Relaxed structures from a DFT study of interstitial V at the 30° Shockley partial in Si (Fd-3m)

They can include metastable forms and reference structures, such as a clean host or a free molecule. Learned potentials proposed many of the starting structures, and made any amorphous part.

The defect in the dipole's cell (Si576V, net moment 3 μB), relaxed in r2SCAN:
577
Lattice="20.5541 -18.8822 0.9265 19.5229 18.8822 -0.7957 0 0 15.3992" pbc="T T T"
Si 11.991 9.031 -0.318
Si 27.57 9.818 -0.261
Si 16.499 5.889 -0.15
Si 25.387 6.666 -0.167
Si 25.364 9.015 -0.182
Si 14.232 9.81 -0.206
Si 14.256 12.178 -0.191
Si 16.55 3.533 -0.081
Si 23.234 3.528 -0.057
Si 23.176 5.88 -0.119
Si 18.725 6.668 -0.12
Si 18.706 9.025 -0.14
Si 20.93 9.807 -0.134
Si 20.938 12.163 -0.11
Si 23.158 12.949 -0.134
Si 16.498 12.954 -0.122
Si 16.557 15.314 -0.055
Si 23.193 15.305 -0.071
Si 21.024 2.741 -0.037
Si 18.799 16.107 -0.025
Si 12.377 -0.41 0.141
Si 18.917 -0.395 0.089
Si 14.548 0.39 0.071
Si 21.123 0.387 0.077
Si 12.421 -2.778 0.264
Si 25.768 -2.73 0.269
Si 28.089 -6.655 0.405
Si 10.287 -6.035 0.432
Si 10.283 -3.726 0.433
Si 30.331 -3.442 0.446
Si 30.322 -5.833 0.505
Si 30.772 0.628 0.531
Si 8.049 -6.731 0.555
Si 5.876 -2.772 0.667
Si 32.617 -2.755 0.762
Si 5.95 -0.391 0.843
Si 3.786 0.411 0.933
Si 32.89 -0.418 1.029
Si 39.534 -0.407 1.069
Si 37.336 0.402 1.111
Si 4.064 2.765 1.156
Si 6.332 3.531 1.239
Si 6.376 5.896 1.316
Si 33.15 3.631 1.39
Si 33.146 5.965 1.457
Si 8.625 6.649 1.517
Si 30.962 2.848 1.58
Si 28.708 6.702 1.617
Si 28.692 9.045 1.637
Si 10.873 9.843 1.579
Si 9.184 -0.624 1.713
Si 10.949 2.695 1.679
Si 13.135 5.881 1.68
Si 26.511 5.884 1.745
Si 15.356 9.031 1.733
Si 13.173 3.517 1.763
Si 26.565 3.529 1.802
Si 19.844 5.881 1.813
Si 15.366 6.669 1.758
Si 22.061 6.663 1.805
Si 22.038 9.016 1.787
Si 17.589 9.81 1.781
Si 24.255 9.797 1.75
Si 24.254 12.146 1.772
Si 17.606 12.17 1.805
Si 19.836 12.953 1.823
Si 17.681 2.744 1.866
Si 24.36 2.741 1.867
Si 19.899 3.526 1.875
Si 19.886 15.311 1.892
Si 22.112 16.106 1.877
Si 15.596 -0.399 2.043
Si 22.271 -0.398 1.998
Si 11.243 0.369 2.036
Si 17.802 0.392 2.009
Si 24.476 0.388 1.973
Si 17.963 -16.11 2.081
Si 20.191 -15.316 2.069
Si 20.241 -12.958 2.143
Si 20.181 -3.532 2.117
Si 15.725 -2.753 2.129
Si 22.398 -2.75 2.126
Si 29.076 -0.315 2.084
Si 22.471 -12.173 2.163
Si 15.832 -12.145 2.189
Si 15.827 -9.799 2.221
Si 22.49 -9.812 2.194
Si 18.042 -9.019 2.187
Si 24.724 -9.03 2.244
Si 18.018 -6.667 2.177
Si 24.719 -6.665 2.226
Si 13.57 -5.905 2.239
Si 20.235 -5.886 2.17
Si 13.527 -3.552 2.19
Si 26.93 -3.497 2.229
Si 11.388 -9.066 2.343
Si 26.954 -5.868 2.304
Si 9.168 -2.883 2.324
Si 29.172 -2.678 2.323
Si 29.199 -9.85 2.402
Si 11.375 -6.727 2.367
Si 31.442 -6.656 2.466
Si 6.942 -5.957 2.496
Si 6.96 -3.618 2.541
Si 33.691 -5.903 2.649
Si 33.732 -3.535 2.71
Si 7.254 0.367 2.692
Si 35.994 -2.776 2.801
Si 2.716 -0.407 2.851
Si 0.526 0.401 2.9
V 31.45 0.619 2.869
Si 36.201 -0.414 3.015
Si 34.022 0.439 3.056
Si 7.477 2.707 3.147
Si 34.193 2.811 3.296
Si 32.031 6.707 3.408
Si 9.747 3.434 3.535
Si 29.83 3.602 3.542
Si 9.752 5.826 3.476
Si 29.814 5.944 3.523
Si 11.991 9.031 3.532
Si 11.987 6.65 3.578
Si 14.229 9.816 3.644
Si 27.582 9.81 3.581
Si 14.318 2.737 3.729
Si 27.66 2.755 3.743
Si 16.495 5.884 3.699
Si 23.184 5.881 3.727
Si 18.721 6.666 3.729
Si 25.396 6.668 3.675
Si 18.706 9.023 3.708
Si 25.37 9.019 3.663
Si 20.931 9.807 3.713
Si 14.248 12.187 3.662
Si 20.945 12.164 3.736
Si 23.168 12.95 3.712
Si 16.491 12.958 3.729
Si 21.029 2.741 3.808
Si 16.544 3.526 3.769
Si 23.239 3.527 3.785
Si 16.543 15.319 3.802
Si 23.215 15.308 3.772
Si 18.783 16.108 3.827
Si 18.951 -0.396 3.927
Si 25.563 -0.394 3.926
Si 14.438 0.387 3.95
Si 21.154 0.389 3.912
Si 27.758 0.403 3.909
Si 21.276 -16.113 3.986
Si 16.89 -15.298 4.032
Si 23.518 -15.32 4.014
Si 19.056 -2.749 4.03
Si 12.225 -0.428 4.045
Si 23.575 -12.961 4.09
Si 16.918 -12.944 4.101
Si 19.138 -12.165 4.078
Si 19.147 -9.809 4.109
Si 21.371 -9.029 4.116
Si 21.352 -6.672 4.103
Si 16.901 -5.892 4.103
Si 23.578 -5.894 4.134
Si 16.848 -3.539 4.053
Si 23.53 -3.537 4.072
Si 12.415 -2.774 4.121
Si 25.751 -2.743 4.114
Si 25.817 -12.186 4.158
Si 12.507 -9.841 4.236
Si 25.842 -9.819 4.182
Si 14.712 -9.031 4.157
Si 14.691 -6.681 4.152
Si 28.082 -9.039 4.3
Si 28.088 -6.659 4.257
Si 10.244 -5.915 4.288
Si 10.225 -3.554 4.295
Si 30.334 -3.456 4.306
Si 8.046 -6.726 4.403
Si 30.327 -5.843 4.362
Si 5.918 -2.792 4.508
Si 32.616 -2.741 4.641
Si 6.131 -0.43 4.63
Si 3.923 0.392 4.735
Si 39.467 -0.404 4.927
Si 32.884 -0.405 5.013
Si 37.265 0.405 4.987
Si 4.083 2.756 4.995
Si 6.346 3.521 5.072
Si 30.77 0.565 5.215
Si 6.385 5.889 5.157
Si 33.123 3.62 5.26
Si 33.13 5.957 5.32
Si 8.63 6.647 5.362
Si 10.874 9.84 5.432
Si 10.923 2.681 5.544
Si 30.926 2.865 5.458
Si 13.127 5.87 5.533
Si 28.709 6.694 5.48
Si 28.693 9.038 5.488
Si 13.159 3.502 5.617
Si 26.504 5.895 5.599
Si 15.361 6.662 5.607
Si 22.063 6.662 5.65
Si 15.355 9.025 5.579
Si 22.038 9.015 5.634
Si 17.588 9.806 5.627
Si 24.254 9.794 5.598
Si 24.251 12.143 5.624
Si 17.609 12.167 5.649
Si 17.685 2.745 5.711
Si 24.346 2.742 5.721
Si 19.902 3.527 5.72
Si 26.544 3.544 5.659
Si 19.846 5.881 5.659
Si 19.839 12.953 5.667
Si 19.893 15.311 5.731
Si 22.121 16.107 5.714
Si 15.628 -0.4 5.849
Si 17.823 0.392 5.83
Si 24.451 0.388 5.843
Si 17.951 -16.111 5.941
Si 20.181 -15.318 5.925
Si 22.251 -0.401 5.863
Si 28.819 -0.422 5.884
Si 20.233 -12.96 5.996
Si 15.821 -12.153 6.044
Si 22.463 -12.175 6.015
Si 22.483 -9.817 6.045
Si 18.037 -9.023 6.04
Si 18.013 -6.671 6.031
Si 20.23 -5.889 6.022
Si 13.533 -3.556 6.038
Si 20.175 -3.535 5.968
Si 15.729 -2.754 5.97
Si 22.392 -2.754 5.977
Si 11.091 0.349 5.986
Si 15.821 -9.804 6.075
Si 24.715 -9.04 6.096
Si 24.704 -6.68 6.076
Si 13.574 -5.909 6.081
Si 26.894 -3.535 6.079
Si 11.388 -9.071 6.165
Si 11.378 -6.733 6.166
Si 26.935 -5.896 6.155
Si 29.127 -2.741 6.172
Si 29.2 -9.852 6.252
Si 31.443 -6.66 6.323
Si 6.937 -5.96 6.349
Si 9.144 -2.873 6.301
Si 6.944 -3.623 6.419
Si 33.688 -5.896 6.508
Si 33.73 -3.526 6.587
Si 2.766 -0.404 6.639
Si 7.095 0.396 6.641
Si 35.992 -2.763 6.663
Si 0.569 0.4 6.697
Si 36.147 -0.398 6.906
Si 9.143 -0.621 6.956
Si 33.944 0.441 6.993
Si 7.449 2.725 7.016
Si 34.164 2.797 7.157
Si 9.746 5.831 7.33
Si 32.021 6.724 7.269
Si 9.733 3.443 7.39
Si 29.826 3.595 7.418
Si 29.812 5.939 7.4
Si 11.985 6.649 7.429
Si 11.993 9.028 7.382
Si 27.571 9.813 7.423
Si 16.501 5.887 7.547
Si 25.386 6.669 7.528
Si 25.364 9.018 7.514
Si 14.232 9.811 7.491
Si 14.258 12.179 7.507
Si 14.332 2.737 7.575
Si 27.648 2.765 7.587
Si 16.553 3.531 7.617
Si 23.227 3.529 7.638
Si 23.175 5.881 7.577
Si 18.727 6.667 7.577
Si 18.708 9.023 7.556
Si 20.932 9.805 7.562
Si 20.94 12.162 7.586
Si 23.16 12.947 7.561
Si 16.501 12.953 7.574
Si 16.561 15.313 7.643
Si 23.195 15.304 7.624
Si 21.019 2.74 7.66
Si 18.803 16.107 7.671
Si 21.288 -16.115 7.827
Si 12.379 -0.411 7.84
Si 18.913 -0.397 7.785
Si 25.559 -0.402 7.789
Si 14.551 0.39 7.77
Si 21.118 0.387 7.769
Si 27.74 0.412 7.763
Si 16.867 -15.312 7.889
Si 23.529 -15.324 7.853
Si 23.58 -12.964 7.934
Si 19.131 -12.172 7.93
Si 16.84 -3.535 7.905
Si 23.522 -3.541 7.924
Si 19.048 -2.75 7.882
Si 16.908 -12.955 7.955
Si 25.823 -12.194 8.003
Si 19.143 -9.815 7.96
Si 25.843 -9.825 8.03
Si 14.706 -9.03 8.01
Si 21.367 -9.033 7.967
Si 14.681 -6.68 8.005
Si 21.349 -6.676 7.954
Si 16.892 -5.889 7.955
Si 23.574 -5.897 7.986
Si 12.422 -2.778 7.963
Si 25.744 -2.752 7.97
Si 12.491 -9.813 8.09
Si 28.083 -6.664 8.109
Si 10.288 -6.036 8.129
Si 10.283 -3.727 8.131
Si 28.081 -9.044 8.151
Si 8.05 -6.734 8.245
Si 30.321 -5.845 8.213
Si 30.323 -3.458 8.166
Si 5.878 -2.772 8.362
Si 32.594 -2.713 8.507
Si 5.952 -0.391 8.534
Si 3.789 0.411 8.62
Si 39.551 -0.407 8.747
Si 37.36 0.4 8.793
Si 32.807 -0.364 8.925
Si 4.066 2.765 8.853
Si 6.334 3.53 8.937
Si 6.377 5.895 9.016
Si 33.11 3.614 9.123
Si 33.131 5.952 9.17
Si 8.626 6.648 9.217
Si 28.688 6.738 9.32
Si 28.682 9.071 9.335
Si 10.876 9.838 9.28
Si 9.182 -0.624 9.412
Si 10.95 2.695 9.378
Si 30.901 2.883 9.354
Si 13.137 5.879 9.38
Si 26.499 5.9 9.449
Si 15.359 9.026 9.428
Si 24.255 9.798 9.449
Si 13.174 3.516 9.462
Si 26.541 3.547 9.513
Si 19.844 5.881 9.512
Si 15.369 6.665 9.455
Si 22.062 6.663 9.504
Si 22.039 9.016 9.485
Si 17.592 9.807 9.477
Si 24.254 12.147 9.47
Si 17.611 12.166 9.5
Si 19.84 12.951 9.52
Si 17.682 2.745 9.566
Si 24.342 2.746 9.57
Si 19.9 3.526 9.576
Si 19.893 15.308 9.586
Si 22.118 16.105 9.573
Si 15.599 -0.398 9.744
Si 22.241 -0.401 9.703
Si 28.818 -0.378 9.702
Si 11.243 0.368 9.735
Si 17.805 0.392 9.71
Si 24.432 0.392 9.687
Si 17.968 -16.114 9.782
Si 20.193 -15.317 9.767
Si 20.24 -12.96 9.842
Si 20.173 -3.536 9.818
Si 15.726 -2.752 9.829
Si 22.388 -2.754 9.829
Si 15.82 -12.154 9.895
Si 22.47 -12.177 9.862
Si 15.821 -9.805 9.923
Si 22.485 -9.818 9.894
Si 18.036 -9.024 9.888
Si 24.718 -9.039 9.944
Si 18.013 -6.672 9.878
Si 24.706 -6.678 9.926
Si 13.57 -5.902 9.939
Si 20.229 -5.89 9.871
Si 13.527 -3.55 9.89
Si 26.896 -3.527 9.933
Si 11.385 -9.059 10.045
Si 26.937 -5.89 10.007
Si 9.168 -2.884 10.022
Si 29.122 -2.707 10.02
Si 30.891 0.622 9.951
Si 29.2 -9.852 10.104
Si 11.374 -6.723 10.067
Si 31.449 -6.662 10.168
Si 6.942 -5.958 10.19
Si 6.96 -3.618 10.237
Si 33.699 -5.905 10.347
Si 33.746 -3.539 10.412
Si 7.249 0.365 10.39
Si 36.015 -2.774 10.499
Si 2.732 -0.408 10.54
Si 0.549 0.401 10.581
Si 36.292 -0.418 10.706
Si 34.126 0.386 10.768
Si 7.476 2.705 10.846
Si 34.203 2.764 10.988
Si 32.026 6.72 11.116
Si 9.747 3.433 11.234
Si 29.791 3.718 11.246
Si 9.752 5.824 11.176
Si 29.786 6.028 11.241
Si 11.993 9.028 11.232
Si 11.988 6.647 11.278
Si 14.234 9.806 11.339
Si 27.575 9.826 11.283
Si 14.319 2.738 11.429
Si 27.655 2.762 11.431
Si 16.496 5.885 11.399
Si 23.18 5.883 11.431
Si 18.723 6.666 11.429
Si 25.39 6.674 11.383
Si 18.707 9.024 11.408
Si 25.367 9.025 11.367
Si 20.932 9.807 11.414
Si 14.259 12.172 11.353
Si 20.945 12.164 11.437
Si 16.5 12.949 11.426
Si 23.168 12.95 11.412
Si 21.028 2.743 11.513
Si 16.545 3.527 11.47
Si 23.236 3.53 11.494
Si 16.558 15.307 11.493
Si 23.215 15.308 11.473
Si 18.797 16.105 11.522
Si 18.95 -0.394 11.634
Si 25.517 -0.397 11.639
Si 14.439 0.388 11.65
Si 21.151 0.39 11.627
Si 27.692 0.394 11.593
Si 21.284 -16.113 11.682
Si 16.885 -15.311 11.728
Si 23.523 -15.319 11.712
Si 19.056 -2.748 11.733
Si 12.225 -0.426 11.745
Si 16.918 -12.955 11.8
Si 23.578 -12.96 11.789
Si 19.138 -12.169 11.776
Si 19.146 -9.812 11.809
Si 21.369 -9.031 11.816
Si 21.349 -6.674 11.804
Si 16.902 -5.889 11.804
Si 23.574 -5.895 11.836
Si 16.848 -3.537 11.754
Si 23.522 -3.539 11.774
Si 12.415 -2.772 11.82
Si 25.74 -2.743 11.82
Si 25.82 -12.185 11.858
Si 12.508 -9.831 11.938
Si 25.844 -9.817 11.882
Si 14.713 -9.025 11.858
Si 14.692 -6.676 11.852
Si 28.084 -9.037 12.001
Si 28.091 -6.656 11.957
Si 10.243 -5.91 11.988
Si 10.224 -3.55 11.995
Si 30.344 -3.449 12
Si 8.041 -6.715 12.104
Si 30.33 -5.838 12.054
Si 5.919 -2.795 12.208
Si 32.635 -2.736 12.333
Si 6.128 -0.431 12.332
Si 3.919 0.392 12.439
Si 30.938 0.612 12.414
Si 39.528 -0.41 12.62
Si 33.001 -0.403 12.667
Si 37.353 0.4 12.663
Si 4.083 2.756 12.695
Si 6.346 3.52 12.772
Si 33.138 3.615 12.936
Si 6.385 5.889 12.857
Si 33.143 5.953 13.012
Si 30.94 2.867 13.07
Si 8.631 6.647 13.062
Si 10.875 9.843 13.129
Si 10.922 2.681 13.244
Si 13.127 5.87 13.234
Si 28.691 6.738 13.194
Si 28.684 9.071 13.198
Si 13.158 3.502 13.317
Si 26.503 5.894 13.303
Si 15.361 6.661 13.308
Si 15.355 9.025 13.28
Si 22.037 9.016 13.337
Si 17.589 9.806 13.329
Si 24.253 9.797 13.302
Si 24.249 12.145 13.327
Si 29 -0.334 13.449
Si 17.685 2.747 13.414
Si 24.355 2.744 13.428
Si 19.902 3.529 13.424
Si 26.556 3.539 13.364
Si 19.845 5.883 13.362
Si 22.062 6.664 13.354
Si 17.61 12.166 13.351
Si 19.84 12.952 13.37
Si 19.894 15.31 13.434
Si 22.122 16.108 13.417
Si 17.822 0.394 13.535
Si 17.97 -16.112 13.631
Si 20.193 -15.313 13.62
Si 15.628 -0.398 13.551
Si 22.262 -0.397 13.577
Si 24.464 0.392 13.572
Si 20.241 -12.955 13.693
Si 22.47 -12.168 13.714
Si 15.828 -12.149 13.738
Si 22.49 -9.809 13.744
Si 18.04 -9.021 13.739
Si 18.016 -6.668 13.732
Si 20.233 -5.886 13.724
Si 13.533 -3.553 13.739
Si 20.178 -3.532 13.671
Si 15.73 -2.752 13.671
Si 22.396 -2.75 13.683
Si 11.089 0.349 13.686
Si 15.825 -9.801 13.773
Si 24.723 -9.028 13.795
Si 24.718 -6.663 13.775
Si 13.575 -5.904 13.781
Si 26.921 -3.497 13.775
Si 29.157 -2.675 13.846
Si 11.387 -9.061 13.866
Si 11.378 -6.726 13.866
Si 26.951 -5.867 13.852
Si 29.201 -9.851 13.951
Si 31.446 -6.657 14.017
Si 9.143 -2.873 14.002
Si 6.935 -5.958 14.055
Si 6.942 -3.621 14.122
Si 33.7 -5.917 14.195
Si 33.752 -3.557 14.255
Si 36.01 -2.774 14.349
Si 7.09 0.394 14.345
Si 2.768 -0.404 14.353
Si 0.572 0.4 14.414
Si 36.248 -0.414 14.564
Si 34.079 0.414 14.614
Si 9.14 -0.62 14.658
Si 7.448 2.725 14.716
Si 34.189 2.78 14.831
Si 9.745 5.831 15.03
Si 32.032 6.73 14.956
Si 9.732 3.443 15.091
Si 29.86 3.59 15.061
Si 29.826 5.941 15.072
Si 11.983 6.651 15.128
Si 14.331 2.737 15.276
Si 27.691 2.748 15.278
Si 27.916 0.397 15.433
Si 21.289 -16.114 15.528
Si 25.662 -0.378 15.486
Si 16.881 -15.309 15.575
Si 23.53 -15.322 15.554
Si 16.918 -12.951 15.648
Si 23.581 -12.962 15.634
Si 19.139 -12.167 15.627
Si 16.841 -3.533 15.605
Si 23.543 -3.527 15.624
Si 19.05 -2.748 15.583
Si 25.824 -12.191 15.702
Si 19.15 -9.81 15.659
Si 25.846 -9.821 15.729
Si 14.71 -9.025 15.707
Si 21.374 -9.026 15.666
Si 14.684 -6.677 15.704
Si 21.359 -6.668 15.654
Si 16.894 -5.887 15.655
Si 23.586 -5.885 15.685
Si 12.497 -9.809 15.785
Si 28.083 -9.037 15.848
